Calculated properties

1. Ga3 In2 P5 in Imm2, No. 44, ε_biax = +0.8% in the (100) plane: r2SCAN me* 0.10 m0
2. Cd1 S1 in R-3m, No. 166: PBEsol+D3 (remark: doubtful: it relaxed to a cell whose proportions differ from the given one's by over 8%) me* 0.10 m0; vs experiment: Cd1 S1 (P63mc): electron mass = 0.2 m_e (at Γ)
3. I1 Ni1 O6 Rb1 in P312, No. 149, at a pressure of 6 GPa: r2SCAN (remark: doubtful: two programs disagree under PBEsol) me* 2.71 m0
4. anorpiment (As2S3) in P-1, No. 2, at a pressure of 1 GPa: PBEsol+D3(BJ) (remark: doubtful: it relaxed to a cell whose proportions differ from the given one's by over 8%) me* 0.42 m0
5. Si2CN4 in Aea2, +1% uniaxial strain along [010]: GFN1-xTB (tight binding) me* 1.58 m0
6. C4SeS5 in Pc, at 2 GPa: rVV10 me* 0.82 m0
7. C2H8ClN5O in P-1, No. 2, -3% axial strain in the [001] direction: LDA (remark: doubtful) me* 6.07 m0
8. Cd1 Pb4 S4 Se1 in R3m, No. 160: PBEsol me* 0.14 m0
9. CB4Cl6O in R3m, at 1 GPa: MS-B86bl (remark: doubtful) me* 2.28 m0
10. RbNbCl6 in C2/m: r2SCAN (remark: doubtful) me* 1.92 m0
11. Ag3 Al1 Ga2 S6 in P31c, No. 159, +0.8% axial strain in the [11-20] direction: PBEsol (remark: doubtful) me* 0.34 m0
12. Cd2 Mg2 Te5 Zn1 in Cm, No. 8: PBEsol me* 0.11 m0
13. C5H5Cl3Ti in P21/m, at 1 GPa: HSE06+D3(BJ) (remark: doubtful) me* 3.59 m0
14. orthorhombic BaTiO3, under +1.5% shear between [010] and [100]: vdW-DF-C09 me* 0.66 m0; vs experiment: unstrained BaTiO3 (phase not stated): electron mass = 10 m_e (smallest effective mass, slightly oxygen-deficient)
15. Cd1 Se1 Sn1 Te1 in P6_3mc, No. 186: GLLB-SC me* 0.13 m0
16. B1 Cd1 H5 in C2/c, No. 15: r2SCAN me* 0.60 m0
17. Si2C3 in C2/m: LDA me* 0.57 m0
18. GeSnS2Se2 in Cm: HSE06+D3(BJ) (remark: doubtful) me* 0.34 m0
19. Cl1 N3 in Cmc2_1, No. 36, at a pressure of 4 GPa: HSE06+D3 me* 1.10 m0
20. C6H4BrAsO2 in P1, at 2 GPa: rVV10 me* 1.27 m0
21. Be1 O2 in Pa-3, No. 205: TM me* 1.69 m0
22. RbMgNaTe2 in I-4m2: PBEsol me* 0.20 m0
23. Al1 Ga1 N2 in Cm, No. 8, ε_biax = -2.4% in the (001) plane: r2SCAN me* 0.27 m0
24. Al1 Fe1 H6 Na1 in P312, No. 149, ε_biax = +1.5% in the (0001) plane: HSE06 me* 1.09 m0